DFT results

Compound & Symmetry & Functional & Absorption of a small sphere in water (400 to 700 nm) [μm²/μm³] & Absorption of a small sphere in water (700 to 1350 nm) [μm²/μm³] \\
\hline
cubic NiSbS & P2₁3 & DFT-r2SCAN & 11 & 5.2 \\
W5Si3 & I4/mcm & DFT-r2SCAN & 12 & 3.8 \\